When the reaction Si-O + NH3 → Si-NH2 + H-O of one molecule with one Si-O bond in Si27C18O45H54 supercell representing low-k OSG (SiCOH) with 2 terminal methyls per 3 Si (lowest of all such bonds tested) is calculated with r2SCAN on r2SCAN+rVV10 geometries (remark: barely checked against measurements; the glass is a bond-switching model; probably about 0.2 eV too low, to judge by coupled cluster on molecules), the reaction barrier measured from the free molecule and the empty glass is 1.13 eV. We ran ωB97M-V//r2SCAN+rVV10 on the reaction [C6H4N3]* + MoO2Cl2 → Cl* + [C6H4N3]MoO2Cl at a full inhibitor layer of benzotriazole (bound by benzotriazole + OH* → C6H4N3* + H2O; 2.1 per nm²), less one molecule per cell, on amorphous SiO2 surface with an OH density of 4.1 nm⁻² (1.45 nm² supercell) (remark: not checked against measurements; an unconfirmed saddle; one patch of a glass that a learned potential made; the reference layer relaxed to a lower form; the slab has a lower form) and found that its transition-state energy relative to the separated reactants is 0.60 eV and its activation barrier from the adsorbed state is 1.53 eV. We ran rev-vdW-DF2//r2SCAN+rVV10 on the reaction Mo(PhEt)2 → Mo(PhEt)* + PhEt (Mo(PhEt)2 = bis(ethylbenzene)molybdenum) on amorphous Si3N4 with 4.3 NH2 and 4.3 NH per nm² (1.16 nm² cell) (remark: r2SCAN+rVV10 missed its lab check on barriers; a lower path may exist; a structure isn't fully relaxed; from a constrained structure, not a true saddle; its edge-sharing tetrahedra may be unusually reactive; one patch of a glass that a learned potential made; the slab has a lower form) and found that its transition-state energy relative to the separated reactants is 0.89 eV. When the reaction HfCl4 → HfCl3* + Cl* at a full inhibitor layer of (dimethylamino)trimethylsilane (bound by SiMe3(NMe2) → SiC5H14N* + ½ H2; 1.9 per nm²) on clean Ru(0001) surface (1.57 nm² supercell) is calculated with optB88-vdW//r2SCAN+rVV10 (remark: not checked against measurements; the inhibitors move aside, over an unknown barrier; the top may be a constrained point on the way into the layer), the transition-state energy relative to the separated reactants is 0.33 eV and the inhibitor-induced shift in transition-state energy (inhibited minus uninhibited surface, each at its best site) is 2.57 eV. When the reaction MoOCl4 → MoOCl3* + Cl* at a full inhibitor layer of acetic acid (bound by AcOH → C2H3O2* + ½ H2; 7.4 per nm²), less one molecule per cell, on clean W(110) surface (1.48 nm² supercell) is calculated with r2SCAN+rVV10 (remark: not checked against measurements; the inhibitors move aside, over an unknown barrier; the top may be a constrained point on the way into the layer), the transition-state energy relative to the separated reactants is -1.05 eV. We ran r2SCAN+rVV10 on the reaction Ru(EtCp)2 → C14H17Ru* + H* (by C-H scission, on the surface's metal atoms; Ru(EtCp)2 = bis(ethylcyclopentadienyl)ruthenium) at a full inhibitor layer of butyltrihydroxysilane (bound by Si(nBu)(OH)3 → SiC4H11O3* + ½ H2; 5.6 per nm²) on bare TiN(100) slab (1.78 nm² supercell) (remark: not checked against measurements; a surface atom is drawn up, over an unknown barrier; from a constrained structure, not a true saddle) and found that its transition-state energy relative to the separated reactants is 8.48 eV and its inhibitor-induced shift in transition-state energy (inhibited minus uninhibited surface, each at its best site) is 8.15 eV. When the reaction [C4H7O]* + Mo(NtBu)2(NMe2)2 → NMe2* + [C4H7O]Mo(NtBu)2(NMe2)* (Mo(NtBu)2(NMe2)2 = bis(tert-butylimido)bis(dimethylamido)molybdenum) at a full inhibitor layer of butanal (bound by butanal → C4H7O* + ½ H2; 5.9 per nm²), less one molecule per cell, on clean Mo(110) surface (1.54 nm² supercell) is calculated with rev-vdW-DF2//r2SCAN+rVV10 (remark: not checked against measurements; from a constrained structure, not a true saddle), the transition-state energy relative to the separated reactants is 5.24 eV and the activation barrier from the adsorbed state is 5.88 eV. When the reaction O-[C3H9Si]* + Hf(NMe2)4 → O-Hf(NMe2)3* + [C3H9Si]NMe2 (Hf(NMe2)4 = tetrakis(dimethylamido)hafnium) at a full inhibitor layer of chlorotrimethylsilane (bound by SiMe3Cl + H* → SiC3H9* + HCl; 2.5 per nm²) on amorphous HfO2 with 6.7 OH per nm² (1.19 nm² cell) is calculated with HSE06-D3(BJ)//r2SCAN+rVV10 (remark: not checked against measurements; an unconfirmed saddle; one patch of a glass that a learned potential made; other bonds change too), the transition-state energy relative to the separated reactants is 0.89 eV and the activation barrier from the adsorbed state is 1.92 eV. We ran r2SCAN+rVV10 on the reaction O-H* + MoCp2H2 → O-MoH2(C5H5)* + CpH (MoCp2H2 = bis(cyclopentadienyl)dihydridomolybdenum) at a full inhibitor layer of aniline (bound by aniline + OH* → C6H6N* + H2O; 4.5 per nm²), less one molecule per cell, on amorphous Al2O3 surface with an OH density of 7.2 nm⁻² (1.11 nm² supercell) (remark: not checked against measurements; from a constrained structure, not a true saddle; one patch of a glass that a learned potential made; the slab has a lower form) and found that its transition-state energy relative to the separated reactants is 5.53 eV, its activation barrier from the adsorbed state is 6.21 eV and its inhibitor-induced shift in transition-state energy (inhibited minus uninhibited surface, each at its best site) is 4.92 eV. We ran optB88-vdW//r2SCAN+rVV10 on the reaction O-H* + Hf(NMe2)4 → O-Hf(NMe2)3* + HNMe2 (Hf(NMe2)4 = tetrakis(dimethylamido)hafnium) at a full inhibitor layer of (dimethylamino)trimethylsilane (bound by SiMe3(NMe2) + H* → SiC3H9* + C2H7N; 3.9 per nm²), less one molecule per cell, on amorphous Ta2O5 with 4.7 OH per nm² (1.27 nm² cell) (remark: not checked against measurements; an unconfirmed saddle; one patch of a glass that a learned potential made; the slab has a lower form) and found that its transition-state energy relative to the separated reactants is -0.71 eV and its activation barrier from the adsorbed state is 0.17 eV. We ran HSE06-D3(BJ)//r2SCAN+rVV10 on the reaction O-H* + Ru(EtCp)2 → O-Ru(EtCp)* + EtCpH (Ru(EtCp)2 = bis(ethylcyclopentadienyl)ruthenium) at a full inhibitor layer of pyridine (bound by pyridine + H* → C5H6N*; 1.4 per nm²) on amorphous TiO2 surface with an OH density of 4.1 nm⁻² (1.46 nm² supercell) (remark: not checked against measurements; one patch of a glass that a learned potential made; the reference layer relaxed to a lower form) and found that its transition-state energy relative to the separated reactants is 1.53 eV, its activation barrier from the adsorbed state is 2.66 eV, its inhibitor-induced shift in transition-state energy (inhibited minus uninhibited surface, each at its best site) is 1.19 eV, its reaction energy before product desorption, relative to the separated reactants is 0.84 eV and its reaction energy between isolated reactants and isolated products is 1.62 eV. We ran r2SCAN+rVV10 on the reaction [C4H10O3P]* + Ru(tmm)(CO)3 → [C4H10O3P]Ru(tmm)(CO)2* + CO (Ru(tmm)(CO)3 = tricarbonyl(trimethylenemethane)ruthenium) at a full inhibitor layer of butylphosphonic acid (bound by BuPO3H2 → PC4H10O3* + ½ H2; 5.4 per nm²), less one molecule per cell, on clean Cu(111) surface (1.48 nm² supercell) (remark: not checked against measurements; from a constrained structure, not a true saddle; the products lie above the transition state; the reference layer relaxed to a lower form; the top may be a constrained point on the way into the layer) and found that its transition-state energy relative to the separated reactants is 2.18 eV.